At the DFT (r2SCAN) level, orthorhombic Nd2Co3Ga9 in No. 63 shows a plasma frequency of 2.70 eV, a rms Fermi velocity of 3.35 ×10⁵ m/s, a resistivity times mean free path of 24.2 ×10⁻¹⁶ Ω m², a lowest plasma frequency of 2.12 eV, a highest plasma frequency of 2.98 eV and a resistivity times mean free path along best axis of 19.9 ×10⁻¹⁶ Ω m².
According to DFT (r2SCAN), orthorhombic Zr6Rh5Pd in No. 71 has an absorption of a small sphere in water (400 to 700 nm) of 20 μm²/μm³ and an absorption of a small sphere in water (700 to 1350 nm) of 5.1 μm²/μm³.